First-principles data

DD-r2SCAN predicts that the vacancy–H complex (V_Hf–H_i) in baddeleyite-type HfO2 (net spin 0 μB at charge +1 and 1 μB at charge 0, in a metastable form at charge 0) (remark: a lower electronic state was found; the carrier changes its orbital on the way; one vibration describes it poorly; the host also self-traps holes; such barriers missed their lab check, and real ones can be far lower) has a height of the crossing point above the initial-state minimum in the configuration coordinate diagram, hole capture at q = 0 of 0.08 eV and a hole capture barrier from Marcus theory (initial charge state 0) of 0.15 eV.